First-principles data

Q: What does harmonic transition-state theory on RPBE//rev-vdW-DF2 give for the reaction MoH2Cp2* + O* → MoH2(Cp)* + cyclo[CH(O)CHCHCHCH]* on Mo(110)?
A: The log10 of the backward rate constant in s⁻¹ (300 °C, per site at unit coverages) is 0.1.